Calculations on rhombohedral Sn$_{3}$SiGe$_{4}$ (space group R3, rhombohedral) (under biaxial strain of -1% in the (0001) plane) with PBEsol yield a density of states within about 0.2 eV of the Fermi level of 0.331 states/eV per atom, an energy relative to the unstrained cell of 1.344 meV/atom and a mean in-plane stress, positive in tension of -0.953 GPa.

Calculations on monoclinic Ti$_{2}$Ni$_{2}$GeSi$_{3}$ (space group Pm, monoclinic) (under uniaxial strain of -2% in the [100] direction) with PBE yield a theoretical band gap of 0.00 eV.